DFT results

aminated (001) surface of monoclinic HfO2 with 3.8 bridging NH2 and 3.8 bridging OH groups per nm², C atom (in C8H25N4Sn; bonded to 3 H and N; 1.7 Å above the adsorbate-free surface's top heavy atom; one of 6 alike) of reacted Sn(NMe2)4 (turned into C8H25N4Sn (with H from the slab, on Hf and N)), coverage 0.95 per nm²
functional: r2SCAN ΔSCF on r2SCAN+rVV10 geometries
remark: its lab check passed, but had no case like this; the surface is metastable, as it has a lower form; other products may be lower
C 1s binding energy (referenced to the vacuum level of the adsorbate-free surface, calibrated to one measured line): 289.62 eV